DFT results

transition-state theory on rev-vdW-DF2//r2SCAN+rVV10 predicts that the reaction O-[C6H15Si]* + Hf(NMe2)4 → O-Hf(NMe2)3* + [C6H15Si]NMe2 (Hf(NMe2)4 = tetrakis(dimethylamido)hafnium) at a full inhibitor layer of butyl(dimethylamino)dimethylsilane (bound by SiMe2(nBu)(NMe2) + H* → SiC6H15* + C2H7N; 2.1 per nm²) on amorphous SiO2 with 4.1 OH per nm² (1.45 nm² cell, gas at 10 Pa) (remark: not checked against measurements; from a constrained structure, not a true saddle; one patch of a glass that a learned potential made; the separated products may be too high; the slab has a lower form; the true top may be higher; with estimated vibrations) has a log10 of the net rate per site in s⁻¹, ignoring competing reactions (150 °C) of -20.9, a log10 of the net rate per site in s⁻¹, ignoring competing reactions (250 °C) of -17.9 and a log10 of the net rate per site in s⁻¹, ignoring competing reactions (350 °C) of -15.9.

r2SCAN gives an O atom (bonded to 2 Ga and 1 Zn; 3.58 Å from the defect) at interstitial H (charge -1; as H on metal; nearest metals In at 1.7 Å, Ga at 1.9 Å, Ga at 2.9 Å, In at 3.4 Å and In at 3.5 Å) in InGaZnO4 in the amorphous state (remark: such values missed their lab check; a learned potential made the glass; usually not the lowest form at this charge) a quadrupole coupling C_Q of ¹⁷O of 5.75 MHz and a field-gradient asymmetry η of 0.66.

ωB97M-V//ωB97X-D3(BJ) predicts that gaseous RhBr(CO)3 (name: bromotricarbonylrhodium) has a ground-state spin multiplicity of 1.

harmonic transition-state theory on RPBE//rev-vdW-DF2 gives the Ir(211) surface reaction between an adsorbed hfac ligand and NH3* that produces H(hfac)* and NH2* (Hhfac: hexafluoroacetylacetone (enol), hfac: hexafluoroacetylacetonate) a log10 of the backward rate constant in s⁻¹ (300 °C, per site at unit coverages) of 3.7.